DFT results

crystal & space group & system & theory & calculated min. direct gap [eV] & experiment \\
\hline
Be3CdO4 & I-42m & - & PBE+D3(BJ) & 3.107 & - \\
Sc$_{2}$GeSb$_{2}$Se$_{7}$ & #164 & - & HSEsol & 0.719 & - \\
Hf4Pt3NiGe4 & R3m & - & LDA & 1.332 & - \\
W$_{2}$GaCuO$_{8}$ & #3 & -1.2% [001] uniaxial strain & r2SCAN+D3(BJ) & 0.743 & - \\
Sc2BiAlO6 & P-6m2 & - & r²SCAN & 2.323 & - \\
PbCdSSe & P3m1 & - & LDA & 1.590 & - \\
1T-SnSe2 & P-3m1 & - & PBE+D3(BJ) & 0.801 & smallest direct gap = 1.62 eV (CdI2 type, single crystal, 300 K, forbidden direct transitions, optical absorption edge) \\
NaCl-type CsCl & - & - & PBEsol+D3(BJ) & 5.101 & CsCl (Pm-3m): band gap = 8.3 eV \\
GaInO$_{3}$ & #148 & (0001) plane strained biaxially by +2% & GGA-PBE & 1.466 & unstrained GaInO3 (β-Ga2O3 type, C2/m): band gap = 3.3 eV (approximate) \\
TiCaO$_{3}$ & #221 & keeping the SrTiO$_{3}$ lattice & GW (G0W0 from PBE) & 3.654 & unstrained TiCaO3 (orthorhombic perovskite, Pnma): smallest direct gap = 3.5 eV (Gamma-Gamma, approximate) \\
GeSiO4 & P63 & at 6 GPa & GGA-PBEsol & 4.499 & - \\
Cd$_{2}$SeTe & #156 & (0001) plane strained biaxially by -1.5% & PBE0@PBE & 1.511 & - \\